First-principles data

Within DFT-PBEsol, MoSiC2 (space group P6_3mc) (under biaxial strain of +1% in the (10-10) plane) is found to have a calculated band-gap energy of 0.00 eV.